DFT results

When interstitial Zn in zinc-blende GaP in F-43m (charge +2) is calculated with HSE06, the Zn self-force constant (same in all directions) is 6.1 eV/Å².

When the reaction TiI4* + SiH3* → TiI3* + SiH3I* on Si-terminated C49-TiSi2(021) (axes a < c < b) is calculated with RPBE//rev-vdW-DF2 (remark: the surface itself rearranges; further bonds break past the saddle), the E_act vs. separately adsorbed reactants is 1.47 eV.